* Hf₅TiN₅ in C2/m: r²SCAN DOS(E_F) 0.34 per eV per atom
* RbPuSnBr₆ in P312: r2SCAN+U magnitude of m_s(Pu) with SOC 4.65 μ_B, total spin magnetic moment with spin-orbit coupling 4.86 μB per formula unit
* Sr₂RuIrSi₂ in P4̄m2: r²SCAN total spin magnetic moment with spin-orbit coupling 0.53 μB per formula unit
* lanthanum titanium oxynitride (LaTiO₂N) in P1: r²SCAN electron density-of-states effective mass 2.3 mₑ, effective density of states in the conduction band at 300 K 8.5e+19 cm⁻³, energy offset of the second conduction band from the first 0.35 eV, hole effective mass 0.72 mₑ, density-of-states mass m_d* for holes 1.4 mₑ, hole effective density of states (Nv) at 300 K 4.3e+19 cm⁻³
* Sr₂CaAsN in Imma: r2SCAN+rVV10 shifted to the HSE06 gap refractive index extrapolated to infinite wavelength 2.66, ε_∞ 7.10, n at 589 nm 2.99, birefringence Δn at long wavelengths 0.155, optical birefringence at 589 nm 0.087, direct absorption onset at α = 1 μm⁻¹ 1.26 eV
* CoHf₆N₄ in Cmcm: r²SCAN Drude plasma frequency 3.35 eV, root-mean-square Fermi velocity 4.24 ×10⁵ m/s, interconnect figure of merit ρλ 19.6 ×10⁻¹⁶ Ω m², lowest Drude plasma frequency 2.30 eV, ħω_p (max) 3.83 eV, ρ_0λ along the best axis 15.1 ×10⁻¹⁶ Ω m²
* KS₆Br in P1̄: r2SCAN+rVV10 shifted to the HSE06 gap direct absorption onset at α = 1 μm⁻¹ 3.45 eV, calculated E_onset − E_g 0.24 eV, direct absorption onset at α = 10 μm⁻¹ 3.75 eV, direct optical absorption coefficient α at λ = 589 nm 0.00 per μm, maximum theoretical PV efficiency for a 0.5-micrometer-thick absorber (direct absorption only) 1.3 %
* Ba₂Sr₆Pt in Fm3̄m: r²SCAN DOS(E_F) 0.70 per eV per atom